Calculated properties

With r²SCAN, we obtain for an O atom (bonded to 3 In and 1 Zn; to 2 In and 2 Zn without the defect; 3.58 Å from the defect) at an O vacancy with one H 4.2 Å away (charge +1; as H on metal; the missing O was bonded to 3 In and 1 Zn; the metals nearest to the vacant site are In at 2.0 Å, In at 2.3 Å, In at 2.5 Å, Zn at 2.6 Å and Zn at 2.6 Å) in amorphous In-Zn oxide (In:Zn = 1:1) (remark: not checked against measurements; a learned potential made the glass; without the cell's charged background, about 0.2 eV higher per unit of positive charge; with the core hole its sign may differ) an initial-state O 1s binding energy relative to the average for oxygen in the defect-free film of 0.10 eV and an O 1s binding energy shift in the initial-state approximation, relative to the same atom without the defect of -0.24 eV.